Calculated properties

gas-phase dipolar dissociation e⁻ + MgF → Mg⁺ + F⁻ + e⁻; ωB97M-V//ωB97X-D3(BJ) (remark: not checked against measurements); Eth (thermochemical, 0 K): 8.62 eV
e + Ni(C₂H₄)(CO) → CO + Ni(C₂H₄)+ + 2e (dissociative ionization, gas phase); PBE0-D3(BJ)//ωB97X-D3(BJ) (remark: not checked against measurements); Eth (thermochemical, 0 K): 8.58 eV
the gas-phase ion-pair formation e⁻ + BCl(NMe2) → BCl⁻ + NMe2⁺ + e⁻; ωB97M-V//ωB97X-D3(BJ) (remark: not checked against measurements; a ground state's spin is unsure; the ion is taken intact, though it has a lower isomer); Eth (thermochemical, 0 K): 12.51 eV
dissociative electron ionisation of isolated SnF₄(AsH₃) (products: SnF₄, AsH₃⁺, 2 e⁻); ωB97M-V//ωB97X-D3(BJ) (remark: not checked against measurements); Eth (thermochemical, 0 K): 10.13 eV
gas-phase dissociative ionization e⁻ + HfCl3(OtBu) → HfCl2(OtBu) + Cl⁺ + 2 e⁻; ωB97M-V//ωB97X-D3(BJ) (remark: not checked against measurements); Eth (thermochemical, 0 K): 18.31 eV
gas-phase dissociative attachment (e + BCl₃(OH₂) → Cl + BCl₂(OH₂)⁻, anion made up of weakly associated fragments); B2GP-PLYP-D3(BJ)//ωB97X-D3(BJ) (remark: not checked against measurements); Eth (thermochemical, 0 K): 3.36 eV
ScCl₂⁻ + F dissociation channel of electron attachment to an isolated ScFCl₂ molecule; ωB97M-V//ωB97X-D3(BJ) (remark: not checked against measurements); Eth (thermochemical, 0 K): 5.11 eV
the gas-phase ion-pair formation e⁻ + InOCl → InO⁺ (as loosely held pieces) + Cl⁻ + e⁻; CCSD(T)//ωB97X-D3(BJ) (remark: not checked against measurements); Eth (thermochemical, 0 K): 8.62 eV
gas-phase dissociative ionization e⁻ + Hguan → CH3CHNHC(N(CH3)2)NCH(CH3)2 + CH3⁺ + 2 e⁻, parent molecule: N,N'-diisopropyl-N'',N''-dimethylguanidine; r2SCAN-D4//ωB97X-D3(BJ); Eth (thermochemical, 0 K): 13.24 eV
gas-phase reaction e + RhO → O⁺ + Rh + 2e; CCSD(T)//ωB97X-D3(BJ) (remark: not checked against measurements; some of this molecule's thresholds have a large triples correction; a ground state's spin is unsure; an atom's spin-orbit lowering may be too small); Eth (thermochemical, 0 K): 17.62 eV
gas-phase dissociative ionization e⁻ + BCl2(SMe) → BCl2 + SMe⁺ + 2 e⁻; PBE0-D3(BJ)//ωB97X-D3(BJ) (remark: not checked against measurements); Eth (thermochemical, 0 K): 13.46 eV
gas-phase dissociative ionization e⁻ + RuCpEt(CO) → RuCpEt + CO⁺ + 2 e⁻; r2SCAN-D4//ωB97X-D3(BJ) (remark: not checked against measurements); Eth (thermochemical, 0 K): 16.41 eV